Simulation summary

| crystal | symmetry | functional | remark | alloy formation enthalpy from the C2/m parent compounds Au4Ag3In2 and Au4Ag3Cd2 [meV per atom] |
|---|---|---|---|---|
| Ag3Au4CdIn | Cm, monoclinic | DFT-PBEsol | doubtful | 4.402 |